Computed values

intermetallic Hf3ZrRh2 in P4mm, vanadium-for-Hf substitution (next to 5 Hf, 4 Rh and 4 Zr), 1 in 12 by hybrid DFT (HSE06) => density of states within about 0.4 eV of the Fermi level 0.528 states/eV per atom